PBE against the same structure gives GdO3H3 (P21) (compare: structure) an energy in PBE above the lower structure in its try's report of 24 meV per atom. r2SCAN predicts that ZnCd3Ca2 (P63/mmc) has a net magnetic moment of 0.0 μB/atom.